Calculated properties

- MgCd2ZnTe4 [I-4], Al on Mg's site: HSE06 (1+/0) level relative to the valence band maximum 2.12 eV, (1+/0) level's depth below the conduction band minimum 0.02 eV
- hexagonal La4NS3Cl3 [P6_3mc], neutral missing La atom (V(La)), site 6c at 0.2 0.8 0.46, La-rich: r2SCAN formation energy without structural relaxation 10.86 eV, change in total magnetic moment 1 Bohr magnetons
- tetragonal Ag2La2O2TeSe [P4mm], missing Se atom (V(Se)), in the growth that favours it most: r²SCAN with HSE06 band edges defect formation energy at the valence band maximum (q = +2) 1.13 eV, defect formation energy at the valence band maximum (q = +1) 1.40 eV, defect formation energy at the valence band maximum (q = 0) 1.73 eV, defect formation energy at the valence band maximum (q = -1) 3.68 eV, defect formation energy at the valence band maximum (q = -2) 5.77 eV
- monoclinic TaCrMg2N4 [P2/m], neutral missing Cr atom (V(Cr)), Cr-rich: r2SCAN ΔEf 5.57 eV
- cubic HfMgF6 [Fm-3m]: r2SCAN enthalpy of formation -4.00 eV/atom
- monoclinic Ca4Si2O7F2 [P2_1/c], N on the O site (N(O)), site 4e at 0.44 0.23 0.62, in the growth that favours it most: r²SCAN with HSE06 band edges (remark: further charges may be stable) E_form (EF at midgap) 1.37 eV
- Ba7Al4Sb9 [Pmmn], (010) surface, ending in Ba over Sb and Ba2AlSb2: r²SCAN+rVV10 surface energy per unit area 0.62 J/m^2
- monoclinic HfO2 [P2_1/c], N on the O site adjacent to a Li interstitial (N(O)–Li(i)): HSE06 magnetic moment (q = +3) 1 Bohr magnetons, magnetic moment (q = +2) 0 Bohr magnetons, magnetic moment (q = 0) 0 Bohr magnetons
- zinc-blende GaAs [F-43m], Se on As's site next to Si on Ga's site: r2SCAN lowest energy found at a separation of 4.7 Å relative to the nearest-neighbor pair (charge state +2) -0.34 eV
- 2H-WSe2 [P63/mmc], B on W's site, in the growth that favours it most: r²SCAN+rVV10 with HSE06 band edges (remark: further charges may be stable) defect formation energy at the valence band maximum (q = +1) 3.59 eV, defect formation energy at the valence band maximum (q = 0) 3.52 eV, defect formation energy at the valence band maximum (q = -1) 4.13 eV
- orthorhombic KH2PO4(110) surface [Fdd2], outermost layer H, subsurface HO2, from the bulk band edges: r2SCAN ionisation energy 7.11 eV
- SiS0.5Se1.5 [Ibam], random alloy: r²SCAN+rVV10 mixing energy 3.2 meV/atom, solid-solution interaction parameter W 0.025 eV per shared site, density 3.31 g cm⁻³, volume expansion relative to Vegard's rule 0.4 %
- triclinic ZrMg4N4 [P-1], S on the N site (S(N)), site 2i at 0.35 0.34 0.49: HSE06 (1+/0) level relative to the valence band maximum 2.38 eV, (1+/0) level's depth below the conduction band minimum 0.03 eV
- orthorhombic AlCa3P3 [Pnma], native Al interstitial (Al(i)), in the growth that favours it most: r²SCAN with HSE06 band edges defect formation energy at the valence band maximum (q = +3) -1.49 eV, defect formation energy at the valence band maximum (q = +1) 0.87 eV, defect formation energy at the valence band maximum (q = 0) 2.41 eV
- rhombohedral TiTeS [R-3m]: r²SCAN+rVV10 calculated bandgap energy 0.00 eV
- tetragonal BeCN2 [I-4m2], S on the N site (S(N)): r²SCAN with HSE06 band edges no. of unpaired electrons for defect charge +1 0.00, no. of unpaired electrons for defect charge -1 0.00, no. of unpaired electrons for defect charge -2 1